Simulation summary

La2Ni4AlP3 (P-4m2) was studied in r2SCAN+SOC, where its density of electronic states g(E) within roughly 0.4 eV on either side of the Fermi level equals 0.542 states/eV per atom.
Within WC, Al substituting for Mg (site 2 of 3) in Ba2Mg3Si4 (C2/m) (8.33% Al) is found to have a density of electronic states g(E) within roughly 0.4 eV on either side of the Fermi level of 0.307 states/eV per atom.
Within r2SCAN, substitutional Ag on the Zn site (Ag_Zn) in LaPt2Zn3 intermetallic (P6/mmm, #191) (substitution level 1/18) is found to have a density of electronic states g(E) within roughly 0.4 eV on either side of the Fermi level of 0.435 states/eV per atom.
antiperovskite CCo3Zn was studied in LDA, where its density of electronic states g(E) within roughly 0.4 eV on either side of the Fermi level equals 1.062 states/eV per atom, its spin polarisation of the electronic states near the Fermi level equals -24.60 % and its highest spin magnetic moment among all atomic sites equals 0.319 μ_B.
Within LDA, Zr4RuPd (P4/mmm) is found to have a density of electronic states g(E) within roughly 0.4 eV on either side of the Fermi level of 0.854 states/eV per atom.
Substitutional I on the Te site (I_Te) (site 1 of 2) in tin telluride SnTe2 (P6_3mc, #186) (substitution level 1/16) was studied in LDA, where its density of electronic states g(E) within roughly 0.4 eV on either side of the Fermi level equals 0.513 states/eV per atom.
Within HSE06, substitutional C on the N site (C_N) in AsNV3 (Cmcm, #63) (substitution level 1/6) is found to have a density of electronic states g(E) within roughly 0.4 eV on either side of the Fermi level of 0.471 states/eV per atom.
A neutral Y vacancy (site 2 of 2) in Y3AgGa12 (P4/mmm) (32-atom cell) was studied in r2SCAN+D3(BJ)-ATM, where its density of electronic states g(E) within roughly 0.4 eV on either side of the Fermi level equals 0.354 states/eV per atom.
A neutral Cu-on-As antisite defect (Cu_As) (site 2 of 3) in strontium copper arsenide Sr2Cu6As5 (I4/mmm, #139) (simulation box of 26 atoms) was studied in HSE06, where its density of electronic states g(E) within roughly 0.4 eV on either side of the Fermi level equals 0.199 states/eV per atom.
C8Si5Ta3 (Pm, #6) was studied in HSE06, where its density of electronic states g(E) within roughly 0.4 eV on either side of the Fermi level equals 0.266 states/eV per atom.
Substitutional P on the Te site (P_Te) (site 2 of 7) in Mo2SeTe7Ti2 (P3m1, #156) (substitution level 1/21) was studied in r2SCAN+rVV10, where its density of electronic states g(E) within roughly 0.4 eV on either side of the Fermi level equals 0.319 states/eV per atom.
Ta4NbW3Ir2 (Amm2) was studied in HSE06, where its density of electronic states g(E) within roughly 0.4 eV on either side of the Fermi level equals 0.494 states/eV per atom.
Within vdW-DF2, Sc2FeSi2 (C2/m) is found to have a density of electronic states g(E) within roughly 0.4 eV on either side of the Fermi level of 0.697 states/eV per atom.
A neutral S vacancy defect (Vac_S) (4-fold site) in zirconium sulfide Zr5S8 (R-3m, #166) (simulation box of 26 atoms) was studied in GFN1-xTB (tight binding), where its density of electronic states g(E) within roughly 0.4 eV on either side of the Fermi level equals 2.082 states/eV per atom.
Within PBEsol, substitutional Bi on the Sb site (Bi_Sb) in GeSb3Zr5 (P6_3/mcm, #193) (substitution level 1/12) is found to have a density of electronic states g(E) within roughly 0.4 eV on either side of the Fermi level of 0.477 states/eV per atom.
A neutral La vacancy defect (Vac_La) in lanthanum platinum copper silicide La2Pt4CuSi3 (C222, #21) (simulation box of 40 atoms) was studied in LDA, where its density of electronic states g(E) within roughly 0.4 eV on either side of the Fermi level equals 0.564 states/eV per atom.
Within vdW-DF-cx, Ta5W3 intermetallic (R32, #155) is found to have a density of electronic states g(E) within roughly 0.4 eV on either side of the Fermi level of 0.993 states/eV per atom.
Substitutional Zn on the Pt site (Zn_Pt) in Sc4RhPt2Pd intermetallic (R-3m, #166) (substitution level 1/8) was studied in PBEsol, where its density of electronic states g(E) within roughly 0.4 eV on either side of the Fermi level equals 0.603 states/eV per atom.
Substitutional Ni on the vanadium site (Ni_V) in hafnium vanadium hydride HfV2H4 (I4_1/a, #88) (12.5% Ni-doped) was studied in HISS+SOC, where its density of electronic states g(E) within roughly 0.4 eV on either side of the Fermi level equals 0.200 states/eV per atom.
Within r2SCAN+SOC, BiC2Sc4 (R-3m, #166) is found to have a density of electronic states g(E) within roughly 0.4 eV on either side of the Fermi level of 0.562 states/eV per atom.
A neutral Al-on-W antisite (next to 12 Al) in TiW2Al5 (P4/mmm) (32-atom cell) was studied in HSE06, where its density of electronic states g(E) within roughly 0.4 eV on either side of the Fermi level equals 0.355 states/eV per atom.
the tin germanide SnGe7 (Pm, #6) was studied in PBEsol, where its density of electronic states g(E) within roughly 0.4 eV on either side of the Fermi level equals 0.088 states/eV per atom.
Within SCAN+rVV10, substitutional Br on the S site (Br_S) (site 2 of 2) in tantalum sulfide TaS2 (R-3m, #166) (substitution level 1/16) is found to have a density of electronic states g(E) within roughly 0.4 eV on either side of the Fermi level of 0.457 states/eV per atom.
CsCl-type MnNi was studied in r2SCAN+rVV10, where its density of electronic states g(E) within roughly 0.4 eV on either side of the Fermi level equals 0.488 states/eV per atom, its spin polarisation of the electronic states near the Fermi level equals -38.50 % and its highest spin magnetic moment among all atomic sites equals 3.861 μ_B.